## Si-I, Pd<sub>Si</sub> defect, charge -1, spin 1/2, about C1 symmetry, nucleus: Si with 4 Si at 2.35 to 2.36 Å, 5.97 Å from the atom with the most spin
HSE results
remark: not the lowest state that a search found; the ground state is unsure; the isotropic part lacks core polarization
²⁹Si isotropic hf coupling (A<sub>xx</sub> + A<sub>yy</sub> + A<sub>zz</sub>)/3: -31.9 MHz
²⁹Si anisotropic HFCC A<sub>aniso</sub> (A∥ = A<sub>iso</sub> + 2A_aniso): -4.24 MHz